{"compound": "Zn4Te3Se", "space_group": "P-43m", "method": "PBE+U", "remark": "doubtful", "low-frequency dielectric constant": 11.7}
{"compound": "Na2BiSbO6", "space_group": "No. 146", "method": "DFT-PBE", "low-frequency dielectric constant": 9.5}
{"compound": "In3GaO6", "space_group": "No. 146", "method": "DFT-PBEsol", "low-frequency dielectric constant": 13.8}
{"compound": "Mg2Zn3CdO6", "space_group": "Cm", "method": "DFT-r2SCAN", "low-frequency dielectric constant": 8.1}
{"compound": "YScO3", "space_group": "No. 161", "method": "DFT-PBE", "low-frequency dielectric constant": 19.8, "lab value": "YScO3 (amorphous): static permittivity = 17 (film)"}
{"compound": "CsO3Cl", "space_group": "R3m", "method": "DFT-PBE", "low-frequency dielectric constant": 6.4}
{"compound": "SnSi2O6", "space_group": "No. 5", "method": "DFT-PBE", "low-frequency dielectric constant": 5.7}
{"compound": "Al3BP4", "space_group": "No. 215", "method": "DFT (LDA)", "remark": "doubtful", "low-frequency dielectric constant": 11.3}